Simulation summary

1. reaction SiH₃Cl* → SiH₃* + Cl* on Si-terminated NiSi₂(111) precovered with 7.8 CO per nm², 1.15 nm² cell: rev-vdW-DF2 (remark: this method missed its lab check on clean surfaces' barriers; the surface itself rearranges; the layer rearranges into a lower form than its reference; an adsorbed state may be short-lived; the layer has a lower arrangement that the search missed; counts from the reactant's rearranged layer; the top may be too high, as its layer is in a higher form than the reactant's; the layer is metastable) activation barrier from the adsorbed reactant 1.16 eV
2. wurtzite GaN (P63mc), Cd on Ga's site, charge -1, atom: N with 3 Ga at 1.89 to 1.90 Å and 1 Cd at 2.18 Å, 2.2 Å from the defect: r2SCAN ΔSCF (remark: such values missed their lab check) core-level N 1s binding-energy shift (relative to the perfect crystal) -1.02 eV, initial-state part of the N 1s shift (relative to the perfect crystal) -0.99 eV, final-state (screening) part of the N 1s shift (relative to the perfect crystal) -0.03 eV
3. clean C54-TiSi₂(001), surface Ti atom (bonded to 8 Si, and to O of the adsorbate; level with the adsorbate-free surface's top heavy atom; one of 2 alike) beside intact adsorbed SO2, coverage 0.64 per nm²: r2SCAN ΔSCF on r2SCAN+rVV10 geometries (remark: its lab check passed, but had no case like this; the thin slab distorts; the surface is metastable, as it has a lower form; its calibration, in a metal, may not carry over; at best metastable, as a reacted form is lower) core-level Ti 2p3/2 binding energy (from the Fermi level, calibrated to one measured line) 453.90 eV
4. water attack on the Si-O bond of Si(OH)₃-OH, assisted by H₂SO₄, in aqueous solution, 3 further explicit waters, etchant at 1 mol/L, its parts already together, associative path: ωB97M-V/SMD//B3LYP-D4 (remark: this method missed its lab check) electronic energy of the reactant complex relative to the separated reactants -51.3 kJ/mol, electronic energy of the first transition state relative to the separated reactants (Si-O forms and H transfer) -9.0 kJ/mol, electronic energy of the first intermediate relative to the separated reactants (adduct) -21.3 kJ/mol, electronic energy of the second transition state relative to the separated reactants (H transfer) -10.9 kJ/mol, electronic energy of the second intermediate relative to the separated reactants (adduct) -14.8 kJ/mol, electronic energy of the third transition state relative to the separated reactants (Si-O breaks) -9.0 kJ/mol
5. regular Al-O bond near the Al₂O₃/4H-SiC(0001) interface, 1.3 Å into the amorphous Al2O3 from interface 1, the Si face, (0001), of 4H-SiC against Al2O3, total charge 0, reaction: Al-O + H2O → Al-OH + H-O: RPBE (remark: one path at one site in one model; an end point may not be fully relaxed; r2SCAN's zero-point terms may not suit the hybrids; not checked against measurements) energy of the transition state relative to the neutral site alone and H2O in the gas 1.74 eV
6. Cd-doped Ge (Fd-3m, 3.12 at.% substitutional Cd, 1.4×10²¹ cm⁻³), periodic array of neutral dopants, at the undoped r2SCAN lattice, no spin-orbit coupling, conduction band edge taken at L: HSE06 on r2SCAN geometries (remark: not checked against measurements) Fermi level below the valence band edge (undoped host with as many holes in jellium) 0.741 eV
7. a-Ga-Zn-O (cation ratio Ga:Zn = 2:1), Zn atom (bonded to 4 O; 2.54 Å from the defect) at interstitial H (charge +1; as a hydroxyl; nearest metals Zn at 2.4 Å, Zn at 2.5 Å, Ga at 2.6 Å, Zn at 2.7 Å and Ga at 3.0 Å): HSE06 on r2SCAN geometries (remark: such values missed their lab check; a learned potential made the glass; includes a lasting rearrangement of the glass) quadrupole coupling C_Q of ⁶⁷Zn 16.4 MHz
8. one boron atom introduced into the amorphous Ti₃₅Al₁₅N₅₀ structure, mean over cells, no tunneling: RPBE + harmonic transition-state theory on rescaled r2SCAN geometries and vibrations (remark: not checked against measurements; the glass itself settled at a site, which makes this unsure; the glass itself settled at a saddle, which makes this unsure; a most stable site has a host atom moved to another place, and a lower one may have been missed; a site's energy may be too low, if the glass itself settled; a cell of the glass isn't fully settled; the settled glass's own saddles weren't calculated, which makes the barrier unsure; for H in metallic glasses such barriers are mostly above the measured ones; a learned potential made the glass; may be off by several orders of magnitude) log10 of the diffusivity in m²/s (25 °C) -54.4, log10 of the diffusivity in m²/s (100 °C) -44.8, log10 of the diffusivity in m²/s (400 °C) -27.8